First-principles data

Compound & Space group & Theory & Result & experimental value \\
\hline
Ge$_{2}$S$_{3}$ & C2/c, No. 15 & r2SCAN+rVV10 & calculated density 3.66 g/cm^3; E$_{coh}$ 3.72 eV per atom & - \\
Rb2ZnGeO4 & Pc & r²SCAN & calculated density 4.68 g/cm^3; E$_{hull}$ (compound itself excluded from the hull) 9 meV/atom; E$_{coh}$ 4.12 eV per atom & - \\
Na$_{4}$In$_{2}$H & Cmmm, No. 65 & r²SCAN & calculated density 3.20 g/cm^3; E$_{hull}$ (compound itself excluded from the hull) 45 meV/atom; E$_{coh}$ 1.82 eV per atom; density of states at the Fermi level 0.34 per eV per atom & - \\
anti-Ruddlesden–Popper Ba$_{4}$As$_{2}$O & - & r²SCAN & calculated density 5.14 g/cm^3; E$_{hull}$ (compound itself excluded from the hull) -18 meV/atom; E$_{coh}$ 4.16 eV per atom & - \\
LaZnPO & P3m1, No. 156 & r²SCAN & calculated density 5.67 g/cm^3; E$_{hull}$ (compound itself excluded from the hull) 86 meV/atom; E$_{coh}$ 4.91 eV per atom & - \\
MgMoO$_{4}$ & P2/c, No. 13 & r2SCAN+rVV10 & calculated density 4.22 g/cm^3; E$_{coh}$ 5.66 eV per atom & - \\
Cs$_{2}$Te$_{3}$ & Cmc2$_{1}$, No. 36 & r2SCAN+rVV10 & calculated density 4.83 g/cm^3; E$_{hull}$ (compound itself excluded from the hull) -15 meV/atom; E$_{coh}$ 2.74 eV per atom & - \\
CsK$_{2}$ & P6$_{3}$/mmc, No. 194 & r²SCAN & calculated density 1.29 g/cm^3; E$_{hull}$ (compound itself excluded from the hull) 18 meV/atom; E$_{coh}$ 0.78 eV per atom; density of states at the Fermi level 0.93 per eV per atom & - \\
ordered Cs$_{0.5}$K$_{0.5}$AuS & Amm2, No. 38 & r2SCAN+rVV10 & calculated density 5.87 g/cm^3; E$_{hull}$ (compound itself excluded from the hull) 20 meV/atom; E$_{coh}$ 3.43 eV per atom & - \\
CrB-type ScSi & Cmcm, No. 63 & r²SCAN & calculated density 3.35 g/cm^3; E$_{coh}$ 5.22 eV per atom; density of states at the Fermi level 0.486 per eV per atom & density 3.36 g/cm³ (CrB type) \\
half-Heusler LuPtSb & F$\bar{4}$3m, No. 216 & r²SCAN & calculated density 11.93 g/cm^3; E$_{hull}$ (compound itself excluded from the hull) -217 meV/atom; E$_{coh}$ 5.50 eV per atom & - \\
Li$_{3}$BaHg$_{2}$ & P6/mmm, No. 191 & r²SCAN & calculated density 6.23 g/cm^3; E$_{hull}$ (compound itself excluded from the hull) 18 meV/atom; E$_{coh}$ 1.65 eV per atom; density of states at the Fermi level 0.39 per eV per atom & - \\
LiHf$_{2}$Re & Fm$\bar{3}$m, No. 225 & r²SCAN & calculated density 13.04 g/cm^3; E$_{hull}$ (compound itself excluded from the hull) 8 meV/atom; E$_{coh}$ 5.65 eV per atom; density of states at the Fermi level 0.71 per eV per atom & - \\
Cd6Ti6TeO20 & P1 & r²SCAN & calculated density 5.96 g/cm^3; E$_{hull}$ (compound itself excluded from the hull) 67 meV/atom; E$_{coh}$ 5.19 eV per atom & - \\
TaMo$_{2}$S$_{6}$ & Cm, No. 8 & r²SCAN & calculated density 5.43 g/cm^3; E$_{hull}$ (compound itself excluded from the hull) 9 meV/atom; E$_{coh}$ 5.15 eV per atom; density of states at the Fermi level 0.29 per eV per atom & - \\
KNa2Cu3Sb2 & R-3m & r2SCAN+rVV10 & calculated density 4.62 g/cm^3; E$_{hull}$ (compound itself excluded from the hull) 57 meV/atom; E$_{coh}$ 2.93 eV per atom & - \\